{"compound": "PtMoSe3Te", "space_group": "P3m1, #156", "method": "rev-vdW-DF2", "average DOS within approximately ±0.4 eV of the Fermi level [states/eV per atom]": 0.475}
{"compound": "Ti5CN4", "space_group": "C2/m, #12", "system": "neutral missing titanium atom (next to 1 C and 5 N), supercell of 30 atoms", "method": "DFT (r2SCAN)", "average DOS within approximately ±0.4 eV of the Fermi level [states/eV per atom]": 0.292}